Simulation summary

When 3C-SiC is calculated with DFT-PBEsol (remark: doubtful: it includes the strain energy of another functional's geometry), the energy per atom referenced to form 1 in space group P63mc is 1.08 meV atom⁻¹.